Computed values

As measured, ZrO2 (monoclinic, P21/c) has a mean surface energy of 2.9 J/m² (surface enthalpy, hydrated surface, averaged over facets, calorimetry on nanoparticles). HSE06 hybrid DFT predicts that a (010) slab of orthorhombic-I zirconium dioxide (d_slab = 15.1 Å) has a surface energy per unit area of 1.76 J m⁻².

r2SCAN meta-GGA gives Al2Rh2Ni3Ag [P-4m2] an electronic density of states near the Fermi level (within about 0.4 eV) of 0.714 states/eV per atom, a spin polarization ratio near the Fermi energy of -47.57 % and a largest atomic spin magnetic moment of 0.886 Bohr magnetons.

DFT-LDA gives a neutral C vacancy (site 4 of 5) in Si6C5Ge [Pm] (24-atom cell) an electronic density of states near the Fermi level (within about 0.4 eV) of 0.119 states/eV per atom.

r2SCAN meta-GGA gives Ag3SiTe4 [I-42m] an electronic density of states near the Fermi level (within about 0.2 eV) of 0.657 states/eV per atom.

HSE06 hybrid DFT gives a neutral Ge-on-Sn antisite (site 3 of 3) in SnGeTe2 [C2] (36-atom cell) a calculated largest eigenvalue gap in the neighborhood of the Fermi level of 0.517 eV and a calculated E_gap (HOMO-LUMO) of 0.517 eV.

SOGGA predicts that the (101) surface of AgSn4 [P4/nbm] (8.8 Å film) (remark: doubtful) has an electronic density of states near the Fermi level (within about 0.2 eV) of 0.384 states/eV per atom.

HSE12s predicts that Ca2LaRuO6 [Pc] (remark: not the ground state) has a calculated largest eigenvalue gap in the neighborhood of the Fermi level of 2.974 eV, a calculated E_gap (HOMO-LUMO) of 2.974 eV and a largest atomic spin magnetic moment of 1.981 Bohr magnetons.

DFT (PBEsol) predicts that Au substituting for Pt (site 2 of 5) in V3FePt12 [P4/mmm] (4.17% Au) has an electronic density of states near the Fermi level (within about 0.4 eV) of 1.099 states/eV per atom, a spin polarization ratio near the Fermi energy of 23.61 %, a total spin magnetic moment of the cell of 15.45 Bohr magnetons and a largest atomic spin magnetic moment of 3.317 Bohr magnetons.

DFT (PBEsol) gives a neutral Rb vacancy in RbTbS2 [R-3m] (28-atom cell) an average nearest-neighbor outward relaxation at the defect site of 0.048 Å and a greatest distance moved by any host atom of 0.117 Å.

rMS-RPBEl predicts that substitutional rhenium on the tantalum site (ReTa) in Ba4Ta2O9 [P6_3/m] (1 out of 4) has a total spin magnetic moment of the cell of 2 Bohr magnetons and a largest atomic spin magnetic moment of 1.408 Bohr magnetons.

WC predicts that BaMo2F8 [Immm] (remark: not the ground state) has a largest atomic spin magnetic moment of 2.423 Bohr magnetons.

MACE-MPA-0 (machine-learned potential) gives La4Se3S5 [P1] a V/N of 24.3 Å³ per atom.

optB88-vdW gives a neutral scandium monovacancy (VSc) (next to 3 Al, 7 Ga and 3 Pt) in ordered ScPtGa1.5Al0.5 [Cm] (vs. pure elements, 32 atoms/cell) (remark: doubtful: it includes the strain energy of another functional's geometry) a formation energy of 3.04 eV.

PBEsol+D3(BJ) predicts that a neutral La vacancy in BaLaNO [Pca21] (32-atom cell) has a total spin magnetic moment of the cell of 3 Bohr magnetons and a largest atomic spin magnetic moment of 0.733 Bohr magnetons.

DFT (PBEsol) predicts that CoPtCu2 [P4mm] has a C12 of 122.8 GPa, a C13 of 176.3 GPa, a C33 of 224.1 GPa, a C44 of 126.5 GPa, a largest atomic spin magnetic moment of 1.718 Bohr magnetons and a Voigt-Reuss-Hill Poisson ratio ν_VRH of 0.318.

r2SCAN meta-GGA predicts that the (100) surface of TiB [Cmcm] (6.5 Å film) has an electronic density of states near the Fermi level (within about 0.2 eV) of 0.627 states/eV per atom.

WC gives NiAs-type scandium monotelluride an electronic density of states near the Fermi level (within about 0.4 eV) of 0.825 states/eV per atom.

MACE-MPA-0 (machine-learned potential) predicts that Sr3BeN2O [P4/mmm] has a lowest optical-branch frequency at the BZ center (negative for an imaginary mode) of 74.91 cm-1.

HSE06 hybrid DFT predicts that a neutral In-on-Ir antisite in IrInO4 [P2/c] (24-atom cell, from the pure elements) (remark: doubtful: it includes the strain energy of another functional's geometry) has a formation energy of -0.99 eV.

rVV10 gives a 2D sheet of SnZnTe2 [P6_3mc] (layer number N = 1) (remark: doubtful) an ionization potential (IP) of 5.72 eV.

r2SCAN+D3(BJ) gives CaMg5Y4 [P4/mmm] a V/N of 27.8 Å³ per atom.

TASK predicts that a 2D sheet of MoSSe [Pmmn] (N = 4 layers) has an electron affinity χ of 3.94 eV.

r2SCAN meta-GGA gives a neutral gallium monovacancy (VGa) in ordered In0.2Ga0.2Al0.6P [P1] (40-atom supercell) (remark: doubtful: the cells may be in different spin or electronic states, so their differences needn't come from the stated change) a calculated largest eigenvalue gap in the neighborhood of the Fermi level of 1.498 eV and a calculated E_gap (HOMO-LUMO) of 0.000 eV.

DFT (PBEsol) gives a (100) slab of Co3Ag2Cu2 [I4mm] (d_slab = 5.3 Å) a net magnetic moment μ of 0.77 Bohr magnetons per atom.